Calculated properties

Calculations on the C_O–Sr_Hf center in ordered Hf0.5Zr0.5O2 [Pc] (polar orthorhombic phase, Hf and Zr in alternate (001) planes, charge -1, spin 1/2, on the O site with 2 Hf and 1 Zr at a mean 2.11 Å, about C1 symmetry, nucleus: Hf with 7 O at 1.99 to 2.60 Å and 1 C at 2.17 Å, 2.17 Å from the atom with the most spin) with PBEsol on HSE06 geometries yield a net unpaired spin inside the atomic Voronoi polyhedron of 0.021 electrons.